{"compound": "AgInSn intermetallic", "space_group": "P2/m", "method": "optPBE-vdW", "remark": "doubtful", "density of states within about 0.2 eV of the Fermi energy [states/eV per atom]": 0.432}
{"compound": "V₂MoAu intermetallic", "system": "(100)-oriented slab, ≈9-Å-thick layer with the outermost Au substituted by Cu, indices in the ordered crystal's lattice basis", "method": "r²SCAN", "remark": "doubtful", "work function Φ [eV]": 3.76}
{"compound": "Fe₄Pt₃Ni intermetallic", "space_group": "P4/mmm", "method": "SOGGA", "density of states within about 0.2 eV of the Fermi energy [states/eV per atom]": 0.706, "spin polarisation near the Fermi level [%]": -44.56, "max. atomic spin moment ms [Bohr magnetons]": 2.830}
{"compound": "Mg₂YBiO₆ (magnesium yttrium bismuth oxide)", "space_group": "R3", "system": "W on the Bi site, substituted fraction x = 1/4", "method": "PBEsol", "remark": "doubtful", "cell spin magnetic moment [Bohr magnetons]": 0.403, "max. atomic spin moment ms [Bohr magnetons]": 0.024}
{"compound": "MgNi2In4", "space_group": "R-3m", "system": "(10-11) surface, 7.4 Å film", "method": "LDA", "remark": "doubtful: it includes the strain energy of another functional's geometry", "surface energy per unit area [J/m²]": 1.00}
{"compound": "MoMnGaC (molybdenum manganese gallium carbide)", "space_group": "P6₃mc", "system": "B on the C site, substituted fraction x = 1/8", "method": "r²SCAN", "energy of substitution [eV]": -0.38}
{"compound": "KHgS (potassium mercury sulfide)", "space_group": "C2/m", "method": "PBEsol", "remark": "doubtful", "static dielectric constant κ": 15.9}
{"compound": "Fe₂Co₂Ni intermetallic", "space_group": "I4mm", "method": "r²SCAN", "cell length a [Å]": 2.460, "unit cell dimension c [Å]": 18.50, "density [g/cm3]": 8.547, "avg. NN distance rNN [Å]": 2.459, "minimum atomic pair distance r_min [Å]": 2.456}